Calculated properties

At the HSE06 level, Co7 Mn1 [P-6m2] (remark: doubtful: it relaxed to a cell whose proportions differ from the given one's by over 8%) shows a formation energy of -0.10 eV/atom.
At the r2SCAN level, HgCd3STe3 [R3m] shows a formation energy of -0.49 eV/atom.
According to WC, Ge13Sn3 [R3m] (remark: doubtful: it includes the strain energy of another functional's geometry) has a formation energy of 0.04 eV/atom.
At the PBEsol level, Nb10Ga7 [P-31m] shows a formation energy of -0.36 eV/atom.